Simulation summary

Sr₃CuNb₂O₉ (space group C2/m); r2SCAN+U+rVV10; G 69 GPa; Young modulus 180 GPa